Calculated properties

Q: What does harmonic transition-state theory on optB88-vdW//rev-vdW-DF2 give for the reaction Ru(C6H6)(chd)* → Ru(chd)* + C6H6* on Ru(0001) (chd: 1,3-cyclohexadiene) (remark: the same calculation in rev-vdW-DF2 missed its lab check on barriers; the path may rise further; only an estimate, as no saddle converged)?
A: The log10 of the rate constant of the forward reaction in s⁻¹ at 200 °C is 1.9, the log10 of the rate constant of the forward reaction in s⁻¹ at 300 °C is 3.8, the log10 of the rate constant of the forward reaction in s⁻¹ at 400 °C is 5.1, the lg(k_rev/s⁻¹) at 300 °C, site-normalised, unit coverages is -18.7 and the base-10 logarithm of the reactive sticking coefficient at 300 °C is -0.1.

Task: estimate the harmonic transition-state theory on optB88-vdW//rev-vdW-DF2 result for the decomposition of adsorbed BC to B and C adatoms on the Mo(110) facet (remark: the same calculation in rev-vdW-DF2 missed its lab check on barriers).
Answer: log10 of the rate constant of the forward reaction in s⁻¹ at 200 °C 0.0, log10 of the rate constant of the forward reaction in s⁻¹ at 300 °C 2.3, log10 of the rate constant of the forward reaction in s⁻¹ at 400 °C 4.0 and lg(k_rev/s⁻¹) at 300 °C, site-normalised, unit coverages 6.1